Computed values

PBEsol on HSE06 geometries run on c-elemental silicon, Zn–Cu complex (Zn_Si–Cu_i), charge 0, spin 1/2, about Cs symmetry, nucleus: Si with 4 Si at 2.36 to 2.37 Å, 2.36 Å from the atom with the most spin, mean of 2 alike finished: spin density integrated over the atom's Voronoi cell = 0.028 electrons